YCu2PS2 (I4/mmm) by DFT-PBE (remark: doubtful: it includes the strain energy of another functional's geometry) -> formation energy per atom -0.52 eV/atom
ordered Mg0.25Cd0.5Zn0.25Se (Imm2, #44) by DFT-PBEsol -> formation energy per atom -0.73 eV/atom
Li2AgBi (F-43m, #216) by DFT-PBEsol -> formation energy per atom -0.38 eV/atom
ordered Cd0.5Mg0.5Te (P3m1, #156) by DFT-r2SCAN -> formation energy per atom -0.81 eV/atom
YScAlN3 (P3m1, #156) by DFT-PBE -> formation energy per atom -1.52 eV/atom
TaTi3Si2Ge2 (Pmmm, #47) by PET-OMat-S (machine-learned potential) -> formation energy per atom -0.40 eV/atom
ordered Sr0.5Ca0.5TiO3 (P4mm, #99) by r2SCAN+rVV10 (remark: doubtful: it includes the strain energy of another functional's geometry) -> formation energy per atom -3.51 eV/atom
PbB2GeO6 (R-3, #148) by PW91 (remark: doubtful: it includes the strain energy of another functional's geometry) -> formation energy per atom -1.96 eV/atom